First-principles data

HISS predicts that a Si vacancy with added 3 H near the interface of nitrided SiO2 on 4H-SiC(11-20) (2.2 Å into the 4H-SiC from interface 1) (remark: one site in one model; a metastable level in HSE06; the defect moves or rebonds away from this site; includes a wider rearrangement of the stack; its depth differs with its charge; the same calculation in HSE06 missed its lab check) has a transition level above valence band of 4H-SiC (+3/+2) of 0.59 eV.